DFT results

We ran LAK on r2SCAN geometries on an O atom (bonded to 2 In and 2 Zn; 2.87 Å from the defect) at an O vacancy holding one H (charge +1; as H on metal; the missing O was bonded to 2 In and 1 Zn; nearest metals In at 2.0 Å, In at 2.1 Å, Zn at 2.2 Å, Zn at 3.1 Å and Ga at 3.2 Å) in a-InGaZnO₄ (low density, 5.24 g/cc) (remark: such values missed their lab check; a learned potential made the glass) and found that its quadrupole coupling C_Q of ¹⁷O is -1.74 MHz.